DFT results

ScAlN2 (Pmc21, no. 26); DFT (r2SCAN); electrons per atom (filled shells, Sc 3d): 1.4; band centre from the valence band top (filled shells, Sc 3d): -1.94 eV; electrons per atom (filled shells, Al 3p): 0.8; band centre from the valence band top (filled shells, Al 3p): -2.93 eV; electrons per atom (filled shells, N 2p): 4.4; band centre from the valence band top (filled shells, N 2p): -1.93 eV
Sr2ZnTeO6 (C2/m, no. 12); DFT (r2SCAN); electrons per atom (filled shells, Zn 3d): 9.9; band centre from the valence band top (filled shells, Zn 3d): -4.19 eV; electrons per atom (filled shells, Te 5s): 0.7; band centre from the valence band top (filled shells, Te 5s): -9.24 eV; electrons per atom (filled shells, Te 5p): 1.2; band centre from the valence band top (filled shells, Te 5p): -5.20 eV
FrSb(PO4)2 (P-3, no. 147); DFT (r2SCAN); electrons per atom (filled shells, O 2p): 5.1; band centre from the valence band top (filled shells, O 2p): -2.78 eV
Li2Ag4P6O18·2H2O (P-1, no. 2); DFT (r2SCAN); electrons per atom (filled shells, O 2p): 4.9; band centre from the valence band top (filled shells, O 2p): -4.31 eV
Mg6InGa3 (P21/m, no. 11); DFT (r2SCAN); electrons per atom (filled shells, Ga 4p): 3.0; band centre from the Fermi level (filled shells, Ga 4p): -2.90 eV
ScNb3Sn2C2 (P3m1, no. 156); DFT (r2SCAN); electrons per atom (filled shells, Sn 5p): 2.7; band centre from the Fermi level (filled shells, Sn 5p): -3.48 eV; electrons per atom (filled shells, C 2p): 3.2; band centre from the Fermi level (filled shells, C 2p): -4.17 eV
K2CeBr4F2 (C2/m, no. 12); r2SCAN+rVV10; electrons per atom (filled shells, K 3p): 6.0; band centre from the valence band top (filled shells, K 3p): -12.13 eV; electrons per atom (filled shells, Ce 5d): 1.5; band centre from the valence band top (filled shells, Ce 5d): -2.81 eV; electrons per atom (filled shells, Ce 4f): 0.9; band centre from the valence band top (filled shells, Ce 4f): -1.85 eV
Ho2OSeF2 (P63/m, no. 176); DFT (r2SCAN); electrons per atom (filled shells, F 2p): 5.6; band centre from the valence band top (filled shells, F 2p): -5.82 eV
Y2ScZrN4 (P2/m, no. 10); DFT (r2SCAN); electrons per atom (filled shells, Y 4d): 1.6; band centre from the Fermi level (filled shells, Y 4d): -3.82 eV; electrons per atom (filled shells, Sc 3d): 1.4; band centre from the Fermi level (filled shells, Sc 3d): -3.69 eV; electrons per atom (filled shells, Zr 4d): 2.2; band centre from the Fermi level (filled shells, Zr 4d): -4.16 eV
In3CrS6 (R3, no. 146); DFT (r2SCAN); electrons per atom (filled shells, In 5s): 0.9; band centre from the valence band top (filled shells, In 5s): -5.84 eV; electrons per atom (filled shells, In 5p): 1.5; electrons per atom (filled shells, Cr 3d): 4.6; band centre from the valence band top (filled shells, Cr 3d): -1.83 eV; electrons per atom (filled shells, S 3p): 4.7
Mg2PdSn (P4/mmm); DFT (r2SCAN); electrons per atom (filled shells, Pd 4d): 9.7; band centre from the Fermi level (filled shells, Pd 4d): -3.38 eV; electrons per atom (filled shells, Sn 5s): 1.7; band centre from the Fermi level (filled shells, Sn 5s): -7.31 eV; electrons per atom (filled shells, Sn 5p): 3.3; band centre from the Fermi level (filled shells, Sn 5p): -3.23 eV
BaPdCu2 (R3m, no. 160); DFT (r2SCAN); electrons per atom (filled shells, Ba 5p): 6.0; band centre from the Fermi level (filled shells, Ba 5p): -13.98 eV; electrons per atom (filled shells, Pd 4d): 9.6; band centre from the Fermi level (filled shells, Pd 4d): -2.98 eV; electrons per atom (filled shells, Cu 3d): 9.8; band centre from the Fermi level (filled shells, Cu 3d): -2.72 eV
ScAuIn (P-62c, no. 190); DFT (r2SCAN); electrons per atom (filled shells, Sc 3d): 1.8; band centre from the Fermi level (filled shells, Sc 3d): -2.01 eV; electrons per atom (filled shells, Au 5d): 9.5; band centre from the Fermi level (filled shells, Au 5d): -5.31 eV; electrons per atom (filled shells, In 5s): 1.2; band centre from the Fermi level (filled shells, In 5s): -6.13 eV
Ba2AgTl3 (Cm); DFT (r2SCAN); electrons per atom (filled shells, Tl 6p): 2.4; band centre from the Fermi level (filled shells, Tl 6p): -1.85 eV
HfNiPtIn (F-43m); DFT (r2SCAN); electrons per atom (filled shells, In 5s): 1.1; band centre from the Fermi level (filled shells, In 5s): -7.04 eV; electrons per atom (filled shells, In 5p): 2.5; band centre from the Fermi level (filled shells, In 5p): -3.81 eV
C18H24FeN14O6 (R-3, no. 148); r2SCAN+rVV10; electrons per atom (filled shells, N 2p): 3.1; band centre from the valence band top (filled shells, N 2p): -6.78 eV; electrons per atom (filled shells, H 1s): 0.6; band centre from the valence band top (filled shells, H 1s): -8.30 eV